Calculations on the gas-phase dissociation MnMe → Mn + CH3 with B2GP-PLYP-D3(BJ)//ωB97X-D3(BJ) (remark: not checked against measurements; a ground state's spin is unsure) yield a dissociation energy at 0 K of 1.22 eV.

With CCSD(T)//ωB97X-D3(BJ), we obtain for the gas-phase dissociation MnMe(CO) → MnMe + CO (remark: not checked against measurements; spin-contaminated; a structure keeps a stray imaginary mode; a ground state's spin is unsure) a dissociation energy at 0 K of 0.54 eV.

Calculations on the reaction BCl2(O2CH)(g) → BCl2(g) + O2CH(g) with B2GP-PLYP-D3(BJ)//ωB97X-D3(BJ) (remark: not checked against measurements) yield a dissociation energy at 0 K of 5.70 eV.

With r2SCAN-D4//ωB97X-D3(BJ), we obtain for the gas-phase dissociation c-C4H2F4 → C4H2F3 (SMILES F[C]1C=CC1(F)F) + F (parent molecule: 3,3,4,4-tetrafluorocyclobutene) (remark: not checked against measurements) a dissociation energy at 0 K of 4.68 eV.

With PBE0-D3(BJ)//ωB97X-D3(BJ), we obtain for the vapor-phase elimination of atomic Br from MoOBr2 to give MoOBr (remark: not checked against measurements) a dissociation energy at 0 K of 3.80 eV.

With PBE0-D3(BJ)//ωB97X-D3(BJ), we obtain for the gas-phase dissociation InCl(NMe3) → InCl + NMe3 (remark: not checked against measurements) a dissociation energy at 0 K of 0.59 eV.

Calculations on the gas-phase dissociation Nb(NtBu)F2 → Nb(NtBu)F + F with r2SCAN-D4//ωB97X-D3(BJ) (remark: not checked against measurements) yield a dissociation energy at 0 K of 6.44 eV.

Calculations on the gas-phase dissociation Hf(OMe)3 → Hf(OMe)2 + OCH3 with CCSD(T)//ωB97X-D3(BJ) (remark: not checked against measurements) yield a dissociation energy at 0 K of 4.81 eV.